CHNH2(a) → CHNH(a) + H(a) on the Ru(10-15) facet was studied in optB88-vdW//rev-vdW-DF2 (remark: not checked against measurements), where its surface reaction energy ΔE, each adsorbate in its own cell equals -0.58 eV. Within rev-vdW-DF2, the conversion of surface-bound Al(CH3)3Cl and MoCl3 into surface-bound Al(CH3)2Cl and Mo(CH3)Cl3 on Mo(110) (remark: this method puts whole depositions too far uphill; a pose with a barely broken bond is lower; a bond is so stretched that an adsorbate may be little more than its pieces) is found to have a surface reaction energy ΔE, each adsorbate in its own cell of -1.51 eV. The reaction SiPh(OMe)3 → SiPh(OMe)2* + OMe* (SiPh(OMe)3 = trimethoxy(phenyl)silane) on amorphous HfO2 with 6.7 OH per 100 Å² of surface (in-plane cell area 1.19 nm²) was studied in HSE06-D3(BJ)//r2SCAN+rVV10 (remark: not checked against measurements; one patch of a glass that a learned potential made; other bonds change too), where its reaction energy with the products still adsorbed, referenced to the separated reactants equals -1.81 eV. The reaction O-[C6H12BO2]* + MoO2Cl2 → O-MoOCl2(O[C6H12BO2])* at a full inhibitor layer of pinacolborane (bound by HBpin + H* → BC6H12O2* + H2; 2.8 per nm²) on amorphous SiO2 with 4.1 OH per 100 Å² of surface (in-plane cell area 1.45 nm²) was studied in ωB97M-V//r2SCAN+rVV10 (remark: not checked against measurements; one patch of a glass that a learned potential made; the reference layer relaxed to a lower form; the slab has a lower form), where its reaction energy with the products still adsorbed, referenced to the separated reactants equals -0.12 eV. Within optB88-vdW//rev-vdW-DF2, WOI2(a) → WI2(a) + O(a) on the W(110) facet (remark: this method puts whole depositions too far uphill; a bond is so stretched that an adsorbate may be little more than its pieces) is found to have a surface reaction energy ΔE, each adsorbate in its own cell of -0.57 eV. RhCl2* dissociation to RhCl* + Cl* on CO/Rh(211) with 5.6 CO species/nm² (slab cell with a surface area of 1.07 nm²) was studied in rev-vdW-DF2 (remark: this method puts whole depositions too far uphill), where its surface reaction energy ΔE, each adsorbate in its own cell equals 0.03 eV. Within rev-vdW-DF2//r2SCAN+rVV10, the etch step (*Si)GeH(OH)2 → *Si(OH) + GeH(OH)(g) (GeH(OH) leaving) on H-Si(111) surface with each top Si atom singly terminated (A_cell = 1.15 nm²) (remark: r2SCAN+rVV10 missed its lab check on desorption) is found to have a ΔE_rxn (to separated products) of 0.96 eV.